DFT results

SiO2(101) surface in the α-cristobalite phase with a silanol number of 4.9 OH/nm² (single silanols), etch step (*O)3SiF + MeOH(g) → (*O)2SiF(OCH3) + *OH (MeOH breaking the Si-O back bond), lateral cell size: 1.63 nm² by RPBE//r²SCAN+rVV10 (remark: r2SCAN+rVV10 missed its lab check on barriers; a higher saddle may lie on the way) → activation barrier (from the adsorbed state) 1.93 eV, transition-state energy (relative to the separated reactants) 1.59 eV, reverse barrier 0.28 eV
amorphous HfO2 surface bearing 6.7 OH groups per nm², reaction C3H7O* → C3H6 + O* + H* at a full inhibitor layer of isopropanol (bound by iPrOH + OH* → C3H7O* + H2O; 5.0 per nm²), 1.19 nm² periodic slab model by r²SCAN+rVV10 (remark: this method missed its lab check on layers' densities and losses; a lower path may exist; one patch of a glass that a learned potential made) → activation barrier 1.91 eV
otherwise adsorbate-free Si(001)-(2×1), reaction SiCl2* → SiCl* + Cl* (decomposition of an adsorbed fragment; the group's Cl moves to a surface Si atom that is two bonds from its site) bridging the two atoms of one dimer (Si and Si), 2.36 nm² simulation cell by rev-vdW-DF2//r²SCAN+rVV10 (remark: r2SCAN+rVV10 missed its lab check on barriers; a state with two lone dangling bonds may have a lower, spin-polarized form) → activation barrier 0.53 eV, reverse barrier 0.55 eV
hydroxylated hexagonal La2O3(0001) surface with 10.0 OH/nm², reaction O-H* + AlCl3 → O-AlCl2* + HCl (first ligand exchange), 1.20 nm² simulation cell by rev-vdW-DF2//r²SCAN+rVV10 (remark: r2SCAN+rVV10 missed its lab check on barriers; the saddle may be that of another motion) → activation barrier (from an intermediate) 1.26 eV, transition-state energy (relative to the separated reactants) -2.59 eV, reverse barrier (from an intermediate) 1.03 eV, overall barrier (largest rise from any state to a later one, desorption included) 1.62 eV
Si(001)-(2×1) with its surface layer replaced by Ge, otherwise H-covered, reaction Cl* + H* → HCl(g) (recombinative desorption) at the two atoms of one dimer (Ge-Cl and Ge-H), 2.36 nm² simulation cell by ωB97M-V//r²SCAN+rVV10 (remark: r2SCAN+rVV10 missed its lab check on barriers; no saddle was found) → activation barrier 2.29 eV
pristine NiAl(110) surface, etch step HF(g) → F (on 1 Al) + H (on 1 Al and 2 Ni) (HF breaking its H-F bond), in-plane supercell area: 0.92 nm2 by RPBE//r²SCAN+rVV10 (remark: not checked against measurements) → activation barrier (from the adsorbed state) 0.21 eV, transition-state energy (relative to the separated reactants) 0.25 eV, reverse barrier 1.22 eV, overall barrier (largest rise from any state to a later one) 0.25 eV
amorphous Si36O75H6 cell representing SiO2 with one OH per six silicon atoms, reaction Si-OH + H2 → Si-H + H2O of one molecule with one Si-OH bond, at the bond giving the lowest saddle point located by PBE0-D3(BJ) on r²SCAN+rVV10 geometries (remark: barely checked against measurements; the glass is a bond-switching model; probably about 0.2 eV too low, to judge by coupled cluster on molecules) → activation barrier (from the molecule's lowest state beside the bond) 2.14 eV
amorphous Al2O3 with 7.2 OH per nm², reaction O-H* + hexyne → O-(hexyne·H)* (hexyne = 3-hexyne), 1.11 nm² cell by optB88-vdW//r²SCAN+rVV10 (remark: r2SCAN+rVV10 missed its lab check on barriers; a lower path may exist; includes a surface proton's move; one patch of a glass that a learned potential made; the slab has a lower form) → activation barrier (from the adsorbed state) 1.69 eV
β-Si3N4(0001) with 6.0 NH2 and 6.0 NH per nm², reaction Hf-N-H* + BCl3 → Hf-N-BCl2* + HCl (next cycle's ligand exchange; following N-H* + HfCl4 → N-HfCl3* + HCl and then N-HfCl3* + NH3 → N-HfCl2(NH2)* + HCl and then N-HfCl2(NH2)* + NH3 → N-HfCl(NH2)2* + HCl and then N-HfCl(NH2)2* + NH3 → N-Hf(NH2)3* + HCl; the grafted Hf is bonded to one N and two NH2 of the surface), 1.50 nm² cell by r²SCAN+rVV10 (remark: this method missed its lab check on barriers) → activation barrier (from an intermediate) 0.84 eV, transition-state energy (relative to the separated reactants) -1.79 eV, reverse barrier (from an intermediate) 1.22 eV, overall barrier (largest rise from any state to a later one, desorption included) 1.33 eV
biaxially strained (−1.5%) clean Si(001)-(2×1), reaction C (second layer) + Si (top layer) → C (top layer) + Si (second layer) (direct exchange between the top two layers; the two bonded atoms swap places directly, with no adatom or vacancy to help), 2.29 nm² simulation cell by HSE06-D3(BJ)//r²SCAN+rVV10 (remark: not checked against measurements; a bare dimer is flat rather than buckled in some state) → activation barrier 2.43 eV, reverse barrier 2.70 eV
hydrogen-terminated germanium (111) with one Ge-H bond per top-layer atom, etch step (*Ge)3GeH + HF(g) + H2O(g) → (*Ge)2GeHF + *GeH + H2O(g) (HF breaking the Ge-Ge back bond, with H2O as the proton's relay), lateral cell size: 1.25 nm² by rev-vdW-DF2//r²SCAN+rVV10 (remark: r2SCAN+rVV10 missed its lab check on barriers) → activation barrier (from the adsorbed state) 2.12 eV, transition-state energy (relative to the separated reactants) 1.47 eV, reverse barrier (from the adsorbed products) 1.16 eV
pristine TiN(100), reaction Mo(NtBu)2(NMe2)2 → C12H29MoN4* + H* (by C-H scission, with the H going to the surface's N; Mo(NtBu)2(NMe2)2 = bis(tert-butylimido)bis(dimethylamido)molybdenum), 1.78 nm² periodic slab model by RPBE//r²SCAN+rVV10 (remark: r2SCAN+rVV10 missed its lab check on barriers; other bonds change too) → activation barrier (from the adsorbed state) 1.86 eV, transition-state energy (relative to the separated reactants) 2.35 eV